Relaxed structures from a DFT study of Be on Ga's site at the Sb core of the 30° Shockley partial in GaSb (F-43m)

They can include metastable forms and reference structures, such as a clean host or a free molecule. Learned potentials proposed many of the starting structures, and made any amorphous part.

The defect in the dipole's cell (BeGa287Sb288, charge -1), relaxed in r2SCAN:
576
Lattice="23.1983 -21.2788 1.0439 21.9976 21.2788 -0.9209 0 0 17.3492" pbc="T T T"
Sb 13.517 10.181 -0.388
Ga 31.089 11.134 -0.311
Sb 18.604 6.634 -0.197
Sb 26.138 6.632 -0.163
Ga 21.115 7.511 -0.162
Ga 28.634 7.523 -0.221
Sb 21.089 10.166 -0.176
Sb 28.615 10.176 -0.226
Ga 23.597 11.046 -0.17
Ga 16.044 11.054 -0.248
Sb 16.072 13.719 -0.219
Ga 26.105 14.582 -0.163
Sb 23.71 3.087 -0.078
Ga 18.666 3.978 -0.126
Ga 26.203 3.979 -0.105
Sb 23.601 13.702 -0.132
Ga 18.597 14.596 -0.143
Sb 26.13 17.239 -0.084
Sb 18.661 17.254 -0.055
Ga 21.186 18.152 -0.026
Sb 14.009 -0.51 0.149
Ga 16.447 0.434 0.059
Ga 23.825 0.433 0.052
Ga 13.976 -3.183 0.306
Ga 29.062 -3.094 0.264
Sb 31.69 -7.501 0.434
Sb 34.227 -3.875 0.434
Be 11.606 -6.798 0.505
Ga 34.209 -6.561 0.535
Sb 11.627 -4.371 0.506
Sb 9.248 -7.522 0.636
Ga 6.625 -3.145 0.772
Ga 36.775 -3.033 0.929
Sb 6.655 -0.463 0.934
Ga 4.223 0.475 1.046
Sb 44.599 -0.459 1.181
Ga 42.124 0.447 1.246
Sb 4.57 3.118 1.305
Sb 36.935 -0.388 1.406
Ga 7.128 3.981 1.375
Sb 7.181 6.645 1.479
Ga 37.316 4.064 1.622
Sb 37.351 6.701 1.656
Ga 9.717 7.499 1.691
Sb 12.359 3.037 1.831
Sb 34.832 3.224 1.825
Ga 32.363 7.581 1.797
Sb 32.348 10.216 1.816
Ga 12.256 11.098 1.753
Ga 14.864 3.972 1.948
Sb 14.811 6.633 1.862
Sb 29.891 6.641 1.936
Sb 17.313 10.176 1.934
Ga 27.349 11.042 1.947
Sb 10.374 -0.703 2.001
Ga 29.948 3.987 2.005
Sb 22.376 6.626 2.015
Ga 17.329 7.516 1.956
Ga 24.878 7.508 2.006
Sb 24.849 10.16 1.994
Ga 19.83 11.053 1.99
Sb 19.845 13.712 2.029
Sb 27.363 13.691 1.976
Ga 22.358 14.594 2.047
Sb 32.519 -0.433 2.132
Sb 19.94 3.089 2.067
Sb 27.464 3.091 2.066
Ga 22.442 3.972 2.077
Sb 22.408 17.252 2.136
Ga 24.917 18.146 2.111
Sb 25.129 -0.454 2.211
Ga 20.089 0.439 2.242
Ga 27.62 0.437 2.168
Ga 22.767 -17.266 2.349
Sb 17.604 -0.456 2.288
Ga 12.733 0.426 2.258
Sb 20.263 -18.166 2.381
Sb 22.832 -14.61 2.429
Ga 25.343 -13.726 2.441
Ga 22.821 -6.642 2.44
Sb 22.765 -3.988 2.37
Ga 17.737 -3.112 2.394
Ga 25.267 -3.106 2.374
Ga 17.845 -13.702 2.494
Sb 17.845 -11.054 2.518
Sb 25.366 -11.067 2.473
Ga 20.343 -10.176 2.473
Ga 27.882 -10.187 2.52
Sb 12.744 -7.52 2.542
Sb 20.32 -7.523 2.455
Sb 27.874 -7.527 2.493
Ga 15.248 -6.681 2.528
Sb 15.261 -4.02 2.472
Sb 30.351 -3.977 2.477
Ga 32.861 -3.05 2.53
Ga 30.39 -6.638 2.575
Ga 10.366 -3.306 2.57
Sb 32.941 -11.098 2.685
Ga 12.843 -10.151 2.651
Sb 35.477 -7.5 2.74
Ga 34.81 0.711 2.661
Ga 7.873 -6.736 2.771
Sb 7.86 -4.087 2.882
Ga 38.011 -6.652 2.983
Ga 8.125 0.436 2.99
Sb 38.066 -3.99 3.071
Ga 40.616 -3.125 3.168
Sb 3.054 -0.463 3.218
Ga 0.582 0.453 3.285
Sb 40.89 -0.47 3.4
Ga 38.424 0.398 3.502
Sb 8.437 3.057 3.529
Sb 38.538 3.09 3.733
Ga 36.107 7.581 3.84
Ga 11.001 3.881 3.922
Sb 10.996 6.573 3.893
Ga 33.627 4.179 3.985
Sb 33.589 6.785 3.977
Ga 13.515 7.501 4.004
Sb 13.518 10.181 3.951
Ga 31.103 11.063 4.011
Sb 18.599 6.63 4.141
Ga 28.638 7.523 4.111
Sb 28.606 10.172 4.107
Ga 16.041 11.062 4.091
Sb 16.062 13.729 4.124
Sb 16.149 3.087 4.161
Sb 31.209 3.096 4.157
Ga 18.663 3.973 4.215
Ga 26.203 3.972 4.23
Sb 26.144 6.627 4.171
Ga 21.111 7.509 4.176
Sb 21.091 10.167 4.16
Ga 23.6 11.05 4.166
Sb 23.618 13.708 4.199
Ga 18.588 14.597 4.201
Ga 26.129 14.59 4.161
Sb 26.168 17.25 4.246
Ga 31.275 0.414 4.31
Sb 23.712 3.087 4.256
Sb 18.642 17.256 4.297
Ga 21.164 18.15 4.318
Sb 21.39 -0.452 4.396
Sb 28.805 -0.453 4.392
Ga 16.288 0.44 4.426
Ga 23.875 0.436 4.372
Sb 24 -18.162 4.511
Ga 26.524 -17.263 4.526
Ga 21.5 -3.106 4.528
Sb 13.79 -0.486 4.541
Ga 19.022 -17.269 4.57
Sb 19.081 -14.611 4.643
Sb 26.595 -14.606 4.614
Ga 21.581 -13.723 4.607
Sb 21.595 -11.066 4.638
Ga 24.101 -10.184 4.638
Sb 24.083 -7.528 4.619
Ga 26.593 -6.651 4.646
Ga 19.053 -6.649 4.621
Sb 19.01 -3.995 4.559
Sb 26.54 -3.995 4.567
Ga 14.003 -3.139 4.637
Ga 29.046 -3.098 4.608
Ga 29.12 -13.727 4.68
Sb 29.156 -11.061 4.703
Ga 16.596 -10.176 4.699
Sb 16.558 -7.53 4.673
Sb 14.106 -11.065 4.777
Ga 31.681 -10.178 4.826
Sb 31.696 -7.5 4.77
Ga 11.576 -6.676 4.787
Sb 11.52 -3.999 4.847
Sb 34.246 -3.877 4.768
Ga 34.218 -6.563 4.869
Sb 9.084 -7.569 4.961
Ga 6.684 -3.155 5.091
Ga 36.817 -3.077 5.245
Sb 6.923 -0.485 5.208
Ga 34.899 0.705 5.174
Ga 4.424 0.447 5.335
Sb 44.513 -0.459 5.553
Ga 42.035 0.45 5.634
Sb 4.598 3.107 5.631
Sb 37.183 -0.458 5.689
Ga 7.142 3.975 5.692
Sb 7.193 6.642 5.803
Ga 37.343 4.071 5.916
Sb 37.359 6.708 5.986
Ga 9.724 7.499 6.021
Sb 34.874 3.203 6.074
Ga 12.256 11.101 6.09
Sb 12.321 3.023 6.188
Sb 14.799 6.619 6.205
Ga 32.356 7.582 6.182
Sb 32.341 10.216 6.182
Ga 14.846 3.951 6.293
Ga 29.938 3.988 6.304
Sb 29.882 6.643 6.276
Ga 17.321 7.508 6.294
Ga 24.88 7.504 6.338
Sb 17.31 10.17 6.268
Sb 24.847 10.157 6.33
Ga 19.83 11.047 6.325
Ga 27.347 11.033 6.288
Sb 27.337 13.682 6.327
Sb 32.746 -0.375 6.412
Sb 19.947 3.091 6.402
Sb 27.456 3.089 6.406
Ga 22.447 3.972 6.414
Sb 22.378 6.626 6.35
Sb 19.852 13.706 6.36
Ga 22.366 14.593 6.376
Ga 24.928 18.152 6.433
Ga 20.119 0.44 6.538
Sb 22.418 17.251 6.461
Sb 17.64 -0.458 6.558
Sb 25.093 -0.458 6.577
Ga 27.571 0.436 6.551
Sb 20.247 -18.164 6.725
Ga 22.757 -17.265 6.691
Sb 22.761 -3.99 6.713
Ga 17.749 -3.112 6.718
Ga 25.261 -3.11 6.715
Sb 22.826 -14.608 6.77
Ga 17.853 -13.7 6.826
Ga 25.337 -13.717 6.781
Sb 25.367 -11.059 6.81
Ga 20.346 -10.174 6.813
Sb 20.314 -7.522 6.796
Sb 27.883 -7.517 6.83
Ga 22.816 -6.644 6.78
Sb 15.271 -4.016 6.798
Sb 30.374 -3.956 6.808
Ga 12.569 0.414 6.76
Sb 17.849 -11.053 6.858
Ga 27.884 -10.178 6.859
Sb 12.83 -7.58 6.941
Ga 15.314 -6.671 6.857
Ga 30.403 -6.622 6.908
Ga 32.889 -3.011 6.851
Sb 32.943 -11.098 7.021
Ga 12.852 -10.218 6.958
Sb 35.472 -7.498 7.082
Ga 10.317 -3.271 7.128
Ga 7.835 -6.732 7.159
Ga 38.004 -6.647 7.334
Sb 7.824 -4.091 7.256
Sb 38.046 -3.983 7.439
Ga 40.591 -3.113 7.519
Sb 3.112 -0.454 7.478
Ga 7.944 0.472 7.496
Ga 0.636 0.454 7.562
Sb 10.294 -0.677 7.75
Sb 40.767 -0.449 7.796
Ga 38.281 0.491 7.942
Sb 8.396 3.086 7.886
Sb 38.508 3.151 8.085
Sb 10.985 6.581 8.235
Ga 36.109 7.572 8.181
Ga 10.979 3.893 8.272
Ga 33.641 4.014 8.297
Sb 33.625 6.67 8.305
Ga 13.509 7.503 8.343
Sb 13.517 10.182 8.287
Sb 28.597 10.157 8.449
Ga 16.044 11.055 8.426
Ga 31.082 11.067 8.362
Sb 16.169 3.086 8.497
Sb 31.175 3.123 8.484
Ga 18.671 3.983 8.549
Sb 18.606 6.638 8.477
Sb 26.131 6.625 8.511
Ga 21.117 7.512 8.512
Ga 28.627 7.506 8.453
Sb 21.09 10.168 8.499
Ga 23.598 11.046 8.505
Sb 16.074 13.72 8.456
Sb 23.601 13.703 8.542
Ga 18.6 14.596 8.531
Ga 26.104 14.585 8.51
Ga 31.403 0.48 8.555
Sb 23.708 3.084 8.597
Ga 26.201 3.972 8.57
Sb 26.127 17.241 8.589
Sb 18.662 17.255 8.619
Ga 21.187 18.152 8.648
Sb 21.336 -0.452 8.748
Sb 28.91 -0.445 8.689
Ga 16.459 0.446 8.733
Ga 23.825 0.431 8.726
Sb 24.012 -18.162 8.838
Sb 14.017 -0.487 8.824
Ga 19.017 -17.264 8.916
Ga 26.534 -17.265 8.85
Sb 26.601 -14.608 8.941
Ga 21.578 -13.721 8.948
Sb 18.997 -3.99 8.902
Sb 26.55 -3.986 8.902
Ga 21.489 -3.105 8.868
Ga 29.061 -3.095 8.939
Sb 19.076 -14.607 8.985
Ga 29.128 -13.737 9.01
Sb 21.598 -11.064 8.977
Sb 29.157 -11.068 9.038
Ga 16.59 -10.184 9.039
Ga 24.104 -10.18 8.977
Sb 16.559 -7.533 9.031
Sb 24.087 -7.524 8.956
Ga 19.053 -6.646 8.967
Ga 26.599 -6.643 8.982
Ga 14.037 -3.152 8.979
Sb 14.092 -11.06 9.132
Sb 31.69 -7.501 9.108
Sb 34.227 -3.874 9.108
Ga 31.68 -10.18 9.161
Ga 11.618 -6.833 9.176
Ga 34.209 -6.561 9.21
Sb 11.628 -4.218 9.182
Sb 9.083 -7.581 9.313
Ga 6.618 -3.138 9.445
Ga 36.774 -3.032 9.604
Sb 6.655 -0.457 9.607
Ga 4.22 0.476 9.72
Sb 44.6 -0.459 9.856
Ga 42.124 0.447 9.92
Sb 4.569 3.119 9.98
Ga 7.125 3.986 10.05
Sb 36.935 -0.387 10.08
Sb 7.18 6.649 10.153
Ga 37.315 4.066 10.299
Sb 37.349 6.705 10.338
Ga 9.717 7.5 10.366
Ga 12.256 11.099 10.428
Sb 12.36 3.041 10.506
Sb 34.831 3.225 10.501
Sb 14.812 6.635 10.537
Ga 32.364 7.571 10.475
Sb 32.343 10.208 10.506
Ga 14.865 3.974 10.624
Sb 29.889 6.638 10.613
Ga 17.33 7.518 10.631
Sb 17.313 10.177 10.609
Ga 27.348 11.037 10.628
Sb 10.37 -0.684 10.678
Sb 19.941 3.09 10.742
Sb 27.463 3.089 10.741
Ga 29.948 3.984 10.68
Sb 22.375 6.625 10.691
Ga 24.878 7.506 10.682
Sb 24.847 10.159 10.67
Ga 19.831 11.054 10.665
Sb 19.848 13.712 10.704
Sb 27.342 13.688 10.661
Ga 22.362 14.594 10.725
Sb 32.519 -0.432 10.807
Ga 27.62 0.436 10.843
Ga 22.442 3.971 10.753
Sb 22.408 17.252 10.811
Ga 24.917 18.147 10.788
Sb 25.129 -0.455 10.886
Ga 12.736 0.431 10.939
Ga 20.092 0.44 10.917
Ga 22.767 -17.266 11.023
Sb 22.764 -3.988 11.046
Ga 25.267 -3.107 11.049
Sb 17.606 -0.453 10.964
Sb 20.263 -18.166 11.056
Sb 22.832 -14.61 11.104
Ga 25.343 -13.725 11.115
Sb 25.366 -11.067 11.147
Ga 20.345 -10.175 11.149
Sb 20.317 -7.522 11.136
Ga 22.819 -6.642 11.117
Ga 17.747 -3.108 11.072
Ga 17.845 -13.703 11.17
Sb 17.848 -11.055 11.198
Ga 27.882 -10.187 11.194
Sb 27.873 -7.527 11.167
Ga 15.308 -6.668 11.215
Ga 30.389 -6.638 11.25
Sb 15.267 -4.011 11.161
Sb 30.35 -3.977 11.152
Ga 32.86 -3.05 11.204
Ga 12.853 -10.215 11.339
Ga 10.346 -3.274 11.298
Ga 34.81 0.712 11.335
Sb 32.941 -11.097 11.36
Sb 12.828 -7.575 11.385
Sb 35.478 -7.499 11.414
Ga 7.841 -6.721 11.509
Sb 7.847 -4.076 11.561
Ga 38.012 -6.652 11.657
Sb 38.066 -3.99 11.745
Ga 8.116 0.446 11.669
Ga 40.617 -3.125 11.842
Sb 3.055 -0.462 11.894
Ga 0.582 0.453 11.96
Sb 40.89 -0.47 12.074
Ga 38.424 0.398 12.177
Sb 8.434 3.064 12.204
Sb 38.538 3.09 12.408
Ga 36.108 7.582 12.528
Ga 11 3.881 12.599
Sb 10.995 6.573 12.568
Sb 13.518 10.181 12.625
Ga 33.627 4.179 12.662
Sb 33.59 6.786 12.658
Ga 13.515 7.501 12.68
Ga 31.103 11.064 12.707
Sb 16.149 3.086 12.836
Sb 31.209 3.096 12.834
Sb 18.599 6.63 12.817
Sb 26.144 6.627 12.847
Ga 28.638 7.523 12.788
Sb 21.091 10.166 12.836
Sb 28.606 10.172 12.787
Ga 23.6 11.049 12.843
Ga 16.041 11.062 12.766
Sb 16.062 13.729 12.798
Sb 23.712 3.087 12.932
Ga 18.663 3.972 12.891
Ga 26.204 3.972 12.905
Ga 21.111 7.509 12.852
Sb 23.618 13.707 12.88
Ga 18.588 14.597 12.876
Ga 26.129 14.59 12.856
Sb 26.166 17.251 12.924
Ga 23.875 0.436 13.048
Ga 31.276 0.415 12.986
Sb 18.642 17.255 12.971
Ga 21.164 18.15 12.994
Sb 21.39 -0.452 13.072
Sb 28.805 -0.453 13.067
Ga 16.287 0.439 13.104
Sb 24 -18.161 13.185
Ga 19.022 -17.269 13.245
Ga 26.523 -17.263 13.201
Sb 19.01 -3.994 13.24
Sb 26.54 -3.995 13.242
Ga 21.501 -3.106 13.205
Sb 13.789 -0.486 13.22
Sb 19.081 -14.611 13.319
Sb 26.595 -14.605 13.288
Ga 21.581 -13.723 13.282
Sb 21.595 -11.066 13.314
Ga 24.101 -10.183 13.312
Sb 24.083 -7.527 13.294
Ga 26.594 -6.651 13.321
Ga 19.054 -6.648 13.308
Ga 14.003 -3.139 13.33
Ga 29.046 -3.098 13.283
Ga 29.12 -13.726 13.356
Sb 29.155 -11.061 13.378
Ga 16.596 -10.176 13.377
Sb 16.559 -7.529 13.382
Sb 31.696 -7.5 13.444
Sb 34.246 -3.877 13.442
Sb 14.107 -11.064 13.488
Ga 31.681 -10.178 13.5
Ga 34.218 -6.563 13.543
Sb 11.52 -3.998 13.547
Ga 11.576 -6.675 13.581
Sb 9.082 -7.569 13.665
Ga 6.682 -3.152 13.784
Ga 34.899 0.705 13.848
Ga 36.817 -3.077 13.919
Sb 6.922 -0.483 13.887
Ga 4.424 0.448 14.012
Sb 44.513 -0.459 14.228
Ga 42.035 0.449 14.308
Sb 4.598 3.107 14.307
Sb 37.183 -0.459 14.363
Ga 7.141 3.975 14.37
Sb 7.192 6.642 14.479
Ga 37.344 4.068 14.592
Sb 34.874 3.203 14.75
Sb 37.361 6.705 14.668
Ga 9.724 7.499 14.697
Ga 12.256 11.1 14.765
Sb 12.319 3.018 14.863
Sb 14.798 6.616 14.88
Ga 32.356 7.594 14.86
Sb 17.309 10.168 14.943
Sb 32.348 10.226 14.873
Ga 14.843 3.947 14.969
Ga 29.939 3.992 14.98
Sb 22.379 6.625 15.025
Sb 29.885 6.647 14.952
Ga 17.319 7.506 14.969
Ga 24.881 7.505 15.014
Sb 24.848 10.158 15.007
Ga 19.828 11.046 15.001
Ga 27.348 11.036 14.97
Sb 19.85 13.705 15.036
Sb 27.353 13.684 15.012
Sb 32.747 -0.375 15.087
Sb 19.946 3.089 15.077
Sb 27.457 3.092 15.082
Ga 22.446 3.972 15.089
Ga 22.363 14.592 15.055
Sb 22.417 17.251 15.136
Ga 24.927 18.152 15.112
Sb 17.638 -0.461 15.235
Ga 20.116 0.439 15.213
Ga 27.572 0.438 15.226
Sb 25.094 -0.457 15.252
Sb 20.248 -18.164 15.4
Ga 22.757 -17.265 15.366
Sb 22.826 -14.608 15.444
Sb 22.762 -3.99 15.389
Ga 17.739 -3.116 15.397
Ga 25.262 -3.108 15.39
Ga 12.565 0.409 15.442
Ga 17.852 -13.698 15.502
Ga 25.337 -13.717 15.456
Sb 17.847 -11.051 15.539
Sb 25.367 -11.059 15.485
Ga 20.344 -10.174 15.489
Ga 27.885 -10.178 15.534
Sb 20.318 -7.522 15.477
Sb 27.884 -7.516 15.504
Ga 15.251 -6.685 15.546
Ga 22.818 -6.644 15.457
Sb 15.265 -4.024 15.487
Sb 30.374 -3.955 15.483
Ga 32.889 -3.011 15.526
Ga 12.844 -10.149 15.648
Ga 30.404 -6.621 15.583
Sb 32.943 -11.098 15.696
Sb 12.757 -7.52 15.786
Sb 35.472 -7.498 15.756
Ga 7.862 -6.746 15.896
Sb 7.83 -4.099 15.935
Ga 10.335 -3.3 15.855
Ga 38.003 -6.647 16.008
Sb 38.046 -3.983 16.113
Ga 40.591 -3.114 16.193
Sb 3.111 -0.455 16.155
Ga 0.636 0.454 16.238
Ga 7.952 0.462 16.176
Sb 10.297 -0.696 16.431
Sb 40.768 -0.45 16.471
Ga 38.281 0.488 16.616
Sb 8.398 3.079 16.561
Sb 38.51 3.147 16.759
Ga 10.978 3.892 16.947
Sb 10.985 6.579 16.909
Ga 36.107 7.584 16.856
Ga 33.641 4.017 16.972
Sb 33.626 6.672 16.979
Ga 13.509 7.502 17.017
Ga 31.404 0.482 17.229
Sb 16.164 3.077 17.171
Sb 31.176 3.124 17.159
Sb 21.336 -0.452 17.422
Sb 28.911 -0.444 17.364
Sb 24.012 -18.162 17.513
Ga 26.534 -17.266 17.526
Ga 21.487 -3.105 17.543
Ga 19.018 -17.264 17.59
Sb 26.601 -14.608 17.616
Ga 21.578 -13.722 17.622
Sb 24.091 -7.524 17.63
Ga 19.042 -6.647 17.642
Sb 18.996 -3.991 17.577
Sb 26.551 -3.985 17.577
Sb 19.076 -14.607 17.659
Ga 29.128 -13.737 17.686
Sb 21.599 -11.065 17.652
Sb 29.157 -11.069 17.713
Ga 16.578 -10.175 17.714
Ga 24.104 -10.181 17.651
Sb 16.548 -7.525 17.706
Ga 26.602 -6.643 17.656
Sb 14.081 -11.051 17.807
Ga 31.68 -10.18 17.836
